DFT results

## AlGa3Sr3 (C2/m, No. 12), (001) face, top layer SrGa, then SrGa and Sr
r2SCAN results
electron work function: 2.8 eV